{"compound": "Ti2AlN", "space_group": "#194", "system": "interstitial Li (Li_i) diffusion", "method": "r²SCAN", "remark": "not checked against measurements; a structure wasn't relaxed in its final electronic state", "migration barrier (within the (001) plane) [eV]": 0.53, "upper bound on the migration barrier (in all three dimensions) [eV]": 3.95, "solution energy at the highest saddle (against bulk Li) [eV]": 2.48}